Simulation summary

| Crystal | Symmetry | System | Theory | Result |
|---|---|---|---|---|
| Hf3Pd4As4 | Immm | (010) surface | DFT (r2SCAN) | surface formation energy 0.78 J m⁻² |
| Sc2TeS2 | Fddd | - | DFT (r2SCAN) | shear modulus 33 GPa; E 83 GPa |